DFT results

monoclinic lithium hexafluorotitanate(III) / r²SCAN+U shifted to the HSE06 gap / long-wavelength index of refraction: 1.45 / high-frequency relative permittivity: 2.11 / index of refraction at 589 nm: 1.46 / long-wavelength refractive-index anisotropy: 0.025 / Δn at 589 nm: 0.027 / Abbe's number: 77
tetragonal In5Mn (I4/mcm) / r2SCAN meta-GGA / ΔE_f: -0.01 eV per atom
orthorhombic Sn2Pb2LiK3 (Cmcm) / r2SCAN meta-GGA / V_zz at the Sn nucleus: 6.36 ×10²¹ V/m² / Sn quadrupolar asymmetry parameter η_Q: 0.61
tetragonal Co5VMg2B2 (P4/mbm) / r2SCAN meta-GGA / net magnetization: 0.011 T / Fermi-level spin polarization: 7 %